rhombohedral CaTiSb(PO4)3 (R3c)
functional: r²SCAN
electrons per atom (filled shells, Ti 3d): 1.9
band centre from the valence band top (filled shells, Ti 3d): -4.31 eV
electrons per atom (filled shells, Sb 5s): 1.6
band centre from the valence band top (filled shells, Sb 5s): -5.63 eV
electrons per atom (filled shells, Sb 5p): 1.4
band centre from the valence band top (filled shells, Sb 5p): -4.46 eV

orthorhombic GeS
functional: r²SCAN+rVV10
electron mass (along a): 0.15 m_e
electron mass (along c): 0.76 m_e
electron mass (along b): 0.95 m_e